HSE06 predicts that a neutral F vacancy defect ($\mathrm{Vac_{F}}$) (4-fold site) in FeAg$_{3}$F$_{7}$ (iron silver fluoride) (space group Cmmm, No. 65) (33-atom cell) (remark: not the ground state) has a density of states within about 0.4 eV of the Fermi level of 0.095 states/eV per atom, a spin polarisation near the Fermi level of 81.70 %, a net spin moment of the cell of 13 μB and a largest spin moment on one atom of 4.254 μB.
N12 gives the neutral O interstitial ($\mathrm{O_{i}}$) in Ba$_{2}$PdCuP$_{2}$ (barium palladium copper phosphide) (space group P$\bar{6}$m2, No. 187) (24-atom cell) a density of states within about 0.4 eV of the Fermi level of 0.256 states/eV per atom.
HSE06 gives the Ta-Mo compound Ta$_{5}$Mo (space group P4/mmm, No. 123) a density of states within about 0.4 eV of the Fermi level of 0.949 states/eV per atom.
mBEEF predicts that Sn substituting for Mg (site 2 of 3) in Mg7In (space group P-6m2) (1.59% Sn) has a density of states within about 0.4 eV of the Fermi level of 0.391 states/eV per atom.